Calculated properties

At the r2SCAN+rVV10 level, S-covered Rh(100) at a coverage of 13.9 S atoms/nm², starting from the clean surface (1.15 nm² cell) (remark: a rebuilt layer, which a real surface needn't reach; from a provisional projection; its electronic state is in doubt; r2SCAN+rVV10's magnetism here may be an artefact) shows an average ICOHP of the intact Rh–Rh back bonds before surface modification, for a lifted surface Rh that binds 3 added S of -1.44 eV and an average ICOHP per intact back bond to Rh on the modified surface (raised surface Rh coordinated by 3 added S) of -0.80 eV.